Computed values

According to r2SCAN+rVV10, the etch step (*C)3Si(OH) + HCl(g) → (*C)2SiCl(OH) + *CH (HCl breaking the Si-C back bond) on OH-functionalized (0001) surface of 4H-SiC (one Si–OH bond per top Si atom) (0.98 nm² cell) (remark: on the hexagonally stacked one of this polytype's two terraces) has a calculated thin-slab bandgap (before the etch step, surface states included) of 2.78 eV and a calculated band gap of the thin slab with adsorbed products, including surface states of 2.73 eV.